Calculated properties

formula; case; method; remark; lower bound on log10(r_uptake on Cu(111) / r_uptake on SiO2) at 150 °C; lower bound on log10(r_uptake on Cu(111) / r_uptake on SiO2) at 250 °C; lower bound on log10(r_uptake on Cu(111) / r_uptake on SiO2) at 350 °C; upper limit of log10(R_Cu(111)/R_SiO2) for uptake at 150 °C; upper limit of log10(R_Cu(111)/R_SiO2) for uptake at 250 °C; upper limit of log10(R_Cu(111)/R_SiO2) for uptake at 350 °C
Cu(111) (clean) vs. a-SiO2 (4.1 OH nm⁻²); "initial uptake of methoxo(methyl)bis(methylcyclopentadienyl)hafnium after the inhibitor trimethoxy(propyl)silane (100 Pa; a layer with a one-molecule gap in each cell wherever it stays), precursor pressure of 10 Pa"; transition-state theory on optB88-vdW//r²SCAN+rVV10 (no better than guessing on published processes); "r2SCAN+rVV10 missed its lab check on sticking probabilities; first steps on ideal surfaces, not a film's selectivity; one patch of a glass that a learned potential made; the limits are for a further step that takes 1 s or no time; the reference surface relaxed to a lower form; the slab has a lower form; this approach missed its lab check on selectivity; uptake on Cu(111) may be too high"; -10.3; -3.5; -2.8; -2.1; 3.1; 2.8